{"formula": "CMn6N2", "sg": "P-31m", "case": "neutral interstitial hydrogen, simulation box of 27 atoms", "xc": "HSE", "density of states within about 0.4 eV of the Fermi level [states/eV per atom]": 0.336, "spin polarisation near the Fermi level [%]": -28.39, "net spin moment of the cell [μB]": 55.16, "largest spin moment on one atom [μB]": 3.089}
{"formula": "Co8N", "sg": "Fm-3m", "case": "(111) facet, t_film = 8.2 Å", "xc": "HSE", "remark": "doubtful: the cells may be in different spin or electronic states, so their differences needn't come from the stated change", "density of states within about 0.2 eV of the Fermi level [states/eV per atom]": 0.140, "spin polarisation near the Fermi level [%]": 60.58, "largest spin moment on one atom [μB]": 2.223}